{"compound": "alpha-Al2O3", "space_group": "R-3c", "system": "Ge on Al's site next to Hf on Al's site, charge -1, spin 1/2, about C3 symmetry, nucleus: O with 4 Al at 1.81 to 2.02 Å, 4.2 Å from the atom with the most spin, mean of 3 alike", "method": "PBEsol on HSE06 geometries", "isotropic hyperfine parameter a for ¹⁷O [MHz]": -4.76, "anisotropic part b of the ¹⁷O hyperfine interaction (A∥ = a_iso + 2b) [MHz]": -0.45, "net spin within the atom's Voronoi cell [electrons]": 0.003}
{"compound": "m-zirconia", "system": "In_Zr defect, charge +1, spin 1, about C1 symmetry, nucleus: O with 2 Zr at 2.08 to 2.13 Å and 1 O at 2.32 Å, 2.98 Å from the atom with the most spin", "method": "r²SCAN on HSE06 geometries", "remark": "a lower, rearranged state exists; in a test radical the isotropic part was over 25% off the all-electron value", "isotropic hyperfine parameter a for ¹⁷O [MHz]": -39.7, "anisotropic part b of the ¹⁷O hyperfine interaction (A∥ = a_iso + 2b) [MHz]": -45.7}
{"compound": "monoclinic hafnium oxide", "space_group": "P21/c", "system": "Zr_Hf–La_Hf complex, charge +2, spin 3/2, about C1 symmetry, nucleus: O with 1 O at 2.10 Å and 4 Hf at 2.20 to 2.45 Å, 8.04 Å from the atom with the most spin", "method": "DD-PBE0 on HSE06 geometries", "isotropic hyperfine parameter a for ¹⁷O [MHz]": -24.0, "anisotropic part b of the ¹⁷O hyperfine interaction (A∥ = a_iso + 2b) [MHz]": -24.1, "¹⁷O quadrupolar coupling constant C_Q [MHz]": -7.09, "net spin within the atom's Voronoi cell [electrons]": 0.445}
{"compound": "HZO (HfZrO4)", "space_group": "Pc", "system": "H_i–Si_Hf complex, polar orthorhombic phase, Hf and Zr in alternate (001) planes, charge 0, spin 1/2, about C1 symmetry, nucleus: O with 1 Si at 1.64 Å, 1 Hf at 2.12 Å and 1 Zr at 2.26 Å, 1.64 Å from the atom with the most spin", "method": "HSE06", "remark": "this charge is never the stable one", "isotropic hyperfine parameter a for ¹⁷O [MHz]": -26.7, "anisotropic part b of the ¹⁷O hyperfine interaction (A∥ = a_iso + 2b) [MHz]": -5.76, "¹⁷O quadrupolar coupling constant C_Q [MHz]": 3.20, "asymmetry of the EFG tensor": 0.77, "net spin within the atom's Voronoi cell [electrons]": 0.032, "integrated s spin density inside the atomic PAW sphere [electrons]": 0.003}
{"compound": "β-Ga2O3", "space_group": "C2/m", "system": "Fe on Ga's site next to Li on Ga's site, charge -1, spin 2, on the Ga site with 4 O at a mean 1.84 Å and the Ga site with 6 O at a mean 2.00 Å, about C1 symmetry, nucleus: O with 3 Ga at 1.86 to 2.07 Å and 1 Fe at 2.12 Å, 2.12 Å from the atom with the most spin", "method": "DD-PBE0 on HSE06 geometries", "isotropic hyperfine parameter a for ¹⁷O [MHz]": -9.75, "anisotropic part b of the ¹⁷O hyperfine interaction (A∥ = a_iso + 2b) [MHz]": -2.59, "¹⁷O quadrupolar coupling constant C_Q [MHz]": -2.30, "net spin within the atom's Voronoi cell [electrons]": 0.048}
{"compound": "magnesium oxide (MgO)", "system": "Sc_Mg–F_O complex, charge +1, spin 1/2, about C2v symmetry, nucleus: O with 5 Mg at 2.04 to 2.12 Å and 1 Sc at 2.16 Å, 2.16 Å from the atom with the most spin", "method": "HSE06", "isotropic hyperfine parameter a for ¹⁷O [MHz]": 1.27, "anisotropic part b of the ¹⁷O hyperfine interaction (A∥ = a_iso + 2b) [MHz]": -4.53, "¹⁷O quadrupolar coupling constant C_Q [MHz]": -0.71, "asymmetry of the EFG tensor": 0.08, "net spin within the atom's Voronoi cell [electrons]": 0.039, "p-projected spin magnetization within the atom's PAW sphere [electrons]": 0.011}